HSE06 + Boltzmann transport with a constant relaxation time run on beta-Mn-type Mo3Al2C, r2SCAN-relaxed structure (remark: the same calculation in r2SCAN missed its lab check on Hall coefficients for a constant mean free path) finished: ordinary R_H at 295 K (low-field limit, negative if electron-like) = 11.7 ×10⁻¹⁰ m³/C